{"formula": "the reaction Ir(CH2CHCH2)* → Ir* + CH2CHCH2* on Ir(100)", "xc": "rev-vdW-DF2", "remark": "this method missed its lab check; an earlier saddle may be higher", "E_a from the adsorbed reactant [eV]": 0.48}
{"formula": "reaction MoCp(CO)2(NO)* → Mo(cyclo[CCHCHCHCH])(CO)2(NO)* + H* on Mo(110) precovered with 9.1 CO per nm²", "case": "surface cell area 1.75 nm²", "xc": "RPBE//rev-vdW-DF2", "remark": "an adsorbed state may be short-lived; the barrier may be too high, as the path starts above the reactants' lowest state; the layer rearranges into a higher form than its reference, and a lower one may exist", "E_a from the adsorbed reactant [eV]": 3.37}
{"formula": "dissociation of adsorbed HCHO into HCO* and H* on Rh(111) bearing 1.3 hexafluoroacetylacetonate per nm²", "case": "1.57 nm² cell, hfac: hexafluoroacetylacetonate", "xc": "optB88-vdW//rev-vdW-DF2", "remark": "the same calculation in rev-vdW-DF2 missed its lab check on clean surfaces' barriers", "E_a from the adsorbed reactant [eV]": 0.22, "activation energy of the reverse reaction from the separately adsorbed products [eV]": 0.60}
{"formula": "*CH3CH2I → *C2H5 + *I on CH2CHCH2*-precovered Ru(0001), 2.9 CH2CHCH2* nm⁻²", "case": "surface cell area 1.02 nm²", "xc": "optB88-vdW//rev-vdW-DF2", "remark": "the same calculation in rev-vdW-DF2 missed its lab check on clean surfaces' barriers; the program warned about an electronic state", "E_a from the adsorbed reactant [eV]": 0.23, "activation energy of the reverse reaction from the separately adsorbed products [eV]": 1.73, "TS energy shift, covered minus clean surface, gas-referenced [eV]": 0.33}